DFT results

compound & symmetry & theory & polycrystalline shear modulus in the Voigt-Reuss-Hill approximation [GPa] & Hill Young's modulus EH [GPa] & maximum phonon frequency at Γ (simulation cell) [cm^-1] & alloy formation enthalpy from the I4/mmm parent compounds Ni5Cu4 and Ni5Au4 [meV atom⁻¹] & Voigt-Reuss-Hill Poisson ratio ν_VRH & speed of sound (longitudinal, polycrystalline) [km s⁻¹] \\
\hline
Ni5Cu2Au2 & Immm & EAM (force field) & 42.32 & 114.2 & 235.6 & -26.25 & 0.349 & 3.876 \\